Compound & Symmetry & System & Method & Result \\
\hline
Sc6ZnTe2 & P-62m & (10-10) surface, 6.7 Å film & LDA & work function Φ 3.41 eV \\
D022 MoNi$_{3}$ & I4/mmm, no. 139 & neutral Mo-on-Ni antisite (MoNi) (site 1 of 2), supercell size: 36 atoms, chemical potential limit: Mo-rich & r²SCAN & E$_{form}$ 0.79 eV \\